Simulation summary

Si (100)/YSi interface, with Se segregation by r2SCAN with HSE06 band edges (remark: this method failed its lab check) => electron barrier 0.40 eV, hole barrier 0.72 eV